PET-OMat-S (machine-learned potential) gives RhPtAs (F-43m) a bulk modulus of 169 GPa.